DFT results

When Fe2Pd9Te (space group No. 123) is calculated with DFT (r2SCAN), the sizes of spin moments (with spin-orbit coupling, Fe) is 3.60 μB.
When PbTcBr6 (space group C2/m) is calculated with r2SCAN+rVV10, the sizes of spin moments (with spin-orbit coupling, Tc) is 2.13 μB.